Formula  Symmetry  Method  Result
FrPdAtO6  P312  DFT (r2SCAN)  energy above the convex hull 94 meV per atom; ρ_calc 6.18 g/cm³; formation energy with SOC -0.501 eV/atom
rubidium lithium silver fluoride Rb2LiAgF6  No. 225  r2SCAN shifted to the HSE06 gap  refractive index n (λ → ∞) 1.70; clamped-ion dielectric permittivity ε(∞) 2.88; refractive index n (λ = 589 nm) 1.78; V_d 8.1; E_onset (direct absorption, α = 1/μm) 2.84 eV; calculated excess of the optical onset over the energy gap 0.17 eV